We ran rev-vdW-DF2 on CCHCHCHCCCH2CO adsorbed on Rh(211) (remark: this method missed its lab check) and found that its formation energy relative to CH4(g), H2O(g) and H2(g) is 7.34 eV.

When the reaction [C2H5O]* + Ru(EtCp)2 → EtCp* + [C2H5O]Ru(EtCp) (Ru(EtCp)2 = bis(ethylcyclopentadienyl)ruthenium) at a full inhibitor layer of ethanol (bound by EtOH → C2H5O* + ½ H2; 5.7 per nm²) on clean Ru(0001) (A = 1.57 nm², P = 10 Pa) is calculated with transition-state theory on r2SCAN+rVV10 (remark: not checked against measurements; from a constrained structure, not a true saddle; the top may be a constrained point on the way into the layer; with estimated vibrations), the log10(ν / s⁻¹) of the reaction out of the adsorbed state at 250 °C is 12.8 and the log10 of the rate constant from the adsorbed state in s⁻¹ at 250 °C is -12.0.

When the gas-phase dissociative ionization e⁻ + Ti(NMe2)(OH)2 → Ti(NMe2)(OH)⁺ + OH + 2 e⁻ is calculated with ωB97M-V//ωB97X-D3(BJ) (remark: not checked against measurements), the thermodynamic threshold energy at 0 K is 11.39 eV.

When a shorted capacitor of polar (Pca21) Hf0.5Zr0.5O2 (111) between Ru(0001) electrodes (6 cation planes thick, ordered alloy, hcp Ru strained to fit the film, abrupt single-domain model, polarization counted from cubic fluorite, with 1/2 O removed and 1/2 N added for each outermost cation at its top interface, polarized away from the top interface) is calculated with LDA on r2SCAN+rVV10 geometries (remark: not checked against measurements; includes any change in the interface's reconstruction), the energy change from the stoichiometric interface (relative to O2 and N2 at 0 K, uncorrected) is 2.19 eV per O replaced.